[r²SCAN+rVV10] Gd2O3(110) with a TiN(100) overlayer (remark: this method failed a lab check: work of separation): ideal work of separation = 1.23 J/m^2
[r²SCAN+rVV10] BaSnO3(110) with a Bi2Al4O9(100) overlayer: ideal work of separation = 0.783 J/m^2, minimum distance across the interface d_min = 2.23 Å, dipole potential step across the interface = -1.79 eV